r2SCAN run on H₆LaNaOs (#216) finished: lowest optical phonon at the zone centre (negative if imaginary) = 134.2 cm⁻¹, mean electronic relative permittivity = 4.879, long-wavelength refractive index (mean over directions) = 2.209, birefringence (extraordinary less ordinary index) = 0.000
PBEsol run on AlO₆Sc₂Y (#148) finished: lowest optical phonon at the zone centre (negative if imaginary) = 148.0 cm⁻¹, mean electronic relative permittivity = 4.250, mean lattice thermal conductivity at 300 K = 10.25 W/(m K), lattice thermal conductivity across the c axis at 300 K = 11.04 W/(m K), lattice thermal conductivity along the c axis at 300 K = 8.670 W/(m K), mean lattice thermal conductivity at 300 K with a single isotope of each element = 10.26 W/(m K)